acetic acid adsorbed on InP(100)-(2×2), ending in P dimers with one H each, not dissociated, surface concentration 0.72E14 cm-2 by HSE06-D3//r²SCAN+rVV10 (remark: not checked against measurements) -> adsorption energy (negative if bound) -0.78 eV
m-HfO2(-111) chlorinated to 9.2 Cl per nm², reaction Hf* + 4 Cl* + 3 iPrOH(g) → Hf vacancy + HfCl(OiPr)3(g) + 3 HCl(g) at a top Hf atom (originally bonded to 4 O and 3 Cl), periodic surface cell, 1.31 nm² in area by rev-vdW-DF2//r²SCAN+rVV10 (remark: r2SCAN+rVV10 missed its lab check on which materials etch; includes the strain of a crowded layer; may include a rearrangement of the surface) -> overall reaction energy per atom removed 1.19 eV
zinc-blende GeSi (F-43m), Ir on Ge's site, ordered model, neutral, 1 unpaired electron, 1e20 defects/cm³ by PBEsol (partly with r²SCAN force constants) + T-matrix and Boltzmann transport (remark: the same calculation in r2SCAN missed its lab check; leaves out scattering by the defect's spin or reorientation; from a small supercell, whose images affect the defect strongly; the real, disordered material conducts heat much less well) -> lattice thermal conductivity at 300 K (with only the defect's mass change) 45.1 W/(m K), lattice thermal conductivity at 300 K (with only the defect's force-constant change) 38.9 W/(m K)
silicon (Si), S_{Si}–Au_{Si} complex, charge +1, spin 1, about C3v symmetry, nucleus: Si with 4 Si at 2.35 to 2.36 Å, 5.93 Å from the atom with the most spin, mean of 6 alike by PBEsol on HSE06 geometries (remark: the ground state is unsure) -> net spin on the atom (in its Voronoi cell) 0.035 electrons
third intermediate in the aqueous cleavage of the Si-N bond of SiF2-NH in the ring SiF2NH(SiH2NH)3 (a cluster model of silicon nitride) by OH⁻, 3 further explicit waters, etchant at 1 mol/L, associative path; at this point: adduct by B3LYP-D4/C-PCM -> Si-N distance (bond to the leaving group) 1.847 Å, Si-O distance (new bond) 1.663 Å, angle between the new bond and the bond to the leaving group 113 degrees
aluminum nitride (AlN), H_{i}–Ge_{Al} complex, charge -1, spin 1/2, about Cs symmetry, nucleus: N with 3 Al at 1.84 Å, 2.3 Å from the atom with the most spin by r²SCAN on HSE06 geometries (remark: this charge is never the stable one; in a test radical the isotropic part was over 25% off the all-electron value) -> isotropic ¹⁴N hyperfine coupling a 77.6 MHz, axial ¹⁴N hyperfine coupling b (A∥ = a + 2b) 7.50 MHz
amorphous InGaZnO4 with 6.9 OH per nm², band of the bend of OH bonded to Ga and In (mixed with the bend of NH bonded to C and Si; the lower in wavenumber of 2 such; one mode per cell) at the reacting site before the step O-H* + O-SiH2(NHtBu)* → (O)2SiH2* + tBuNH2 (earlier: SiH2(NHtBu)2 binds at O-H and loses NHtBu as tBuNH2), 1.2 nm² cell by r²SCAN+rVV10 (remark: not checked against measurements; one small patch, and a learned potential made the glass) -> infrared intensity (per cell, field normal to the surface) 27 km/mol
reaction SiCl4* → SiCl3* + Cl* on Co/Si-terminated CoSi(100) precovered with 1.9 (EtCp) per nm², slab area 1.56 × 10⁻¹⁴ cm² per cell by r²SCAN+rVV10//rev-vdW-DF2 (remark: the same calculation in rev-vdW-DF2 missed its lab check on clean surfaces' barriers; any barrier to entering the layer is left out; DFT didn't follow the whole path; the slab's lower magnetic state isn't used) -> energy of the transition state relative to the gas-phase reactant -0.11 eV